Ge_Ga (site 3 of 4) in Ga4TeSe2S (P3m1) (1 out of 16) was studied in PBE+D3(BJ) (remark: doubtful), where its net spin magnetic moment per cell equals 0.234 Bohr magnetons and its maximum local spin moment equals 0.021 Bohr magnetons.

Within GGA-PBEsol, Sb_Te (7-fold site) in sodium manganese telluride Na6MnTe4 (P6_3mc) (with 12.5% antimony) is found to have a net spin magnetic moment per cell of 9 Bohr magnetons and a maximum local spin moment of 3.974 Bohr magnetons.

N substituting for O (site 1 of 3) in CaFeSi2O6 (C2/c) (8.33% N) was studied in PBE+U, where its net spin magnetic moment per cell equals 9 Bohr magnetons and its maximum local spin moment equals 3.951 Bohr magnetons.

Within LDA, In_Ge in GeSi2O6 (C2) (1 out of 4) is found to have a net spin magnetic moment per cell of 1 Bohr magnetons and a maximum local spin moment of 0.109 Bohr magnetons.

A neutral Ga vacancy in GaF3 (R-3c) (32-atom cell) was studied in LDA, where its net spin magnetic moment per cell equals 3 Bohr magnetons and its maximum local spin moment equals 0.365 Bohr magnetons.

Within GGA-PBEsol, Ga substituting for Sn in SnGeSiN4 (Cc) (1 in 4) is found to have a net spin magnetic moment per cell of 0.998 Bohr magnetons and a maximum local spin moment of 0.114 Bohr magnetons.

Within GGA-PBE, neutral V_Sb in AlInAsSb (Pmm2) (32-site supercell) is found to have a net spin magnetic moment per cell of 0.998 Bohr magnetons and a maximum local spin moment of 0.049 Bohr magnetons.

Sb_Se (next to 3 In) in ordered In0.5Ga0.5Se (R3m) (with 12.5% antimony) was studied in HSE (remark: doubtful), where its net spin magnetic moment per cell equals 0.250 Bohr magnetons and its maximum local spin moment equals 0.079 Bohr magnetons.

Within GGA-PBE, a neutral K vacancy in K2Te (Fm-3m) (24-atom cell) is found to have a net spin magnetic moment per cell of 1 Bohr magnetons and a maximum local spin moment of 0.102 Bohr magnetons.

Neutral V_F (site 4 of 4) in CsAs4F13 (I-4) (36-site supercell) was studied in LDA, where its net spin magnetic moment per cell equals 1 Bohr magnetons and its maximum local spin moment equals 0.395 Bohr magnetons.

Within r²SCAN, Sb_Si (site 1 of 2) in TiSiC2 (P3m1) (1 out of 8) is found to have a net spin magnetic moment per cell of 0.998 Bohr magnetons and a maximum local spin moment of 0.105 Bohr magnetons.

Within r²SCAN, a neutral Bi vacancy (3-fold site) in LaBi2FeO6 (R3) (30-atom cell) is found to have a net spin magnetic moment per cell of 12 Bohr magnetons and a maximum local spin moment of 3.886 Bohr magnetons.

Zr substituting for Nb in Li2TaNbO6 (R-3) (1 in 4) was studied in GGA-PBE (remark: doubtful: the moment doesn't fit the electron count, so bands are partly filled on this k-mesh), where its net spin magnetic moment per cell equals 0.556 Bohr magnetons and its maximum local spin moment equals 0.027 Bohr magnetons.

Ca substituting for Y (site 1 of 2) in Y2TaNbO8 (C2) (1 in 4) was studied in r²SCAN, where its net spin magnetic moment per cell equals 0.945 Bohr magnetons and its maximum local spin moment equals 0.096 Bohr magnetons.

Co_Pt (6-fold site) in platinum zinc oxide Pt3ZnO6 (Cmmm) (1 out of 12) was studied in GGA-PBE (remark: doubtful), where its net spin magnetic moment per cell equals 0.468 Bohr magnetons and its maximum local spin moment equals 0.061 Bohr magnetons.

Within GGA-PBE, neutral V_Al (site 2 of 3) in ordered Ga0.5Al0.5N (P3m1) (48-site supercell) (remark: doubtful: the moment doesn't fit the electron count, so bands are partly filled on this k-mesh) is found to have a net spin magnetic moment per cell of 2.035 Bohr magnetons and a maximum local spin moment of 0.428 Bohr magnetons.